Task: estimate the DFT-r2SCAN result for Cu at the Σ5 (310)[001] symmetric tilt grain boundary in fcc Al (one solute atom per 1.01 nm²) (remark: this method missed its lab check).
Answer: lowest segregation energy, referenced to a substitutional site in bulk Al (negative values favour segregation) -0.45 eV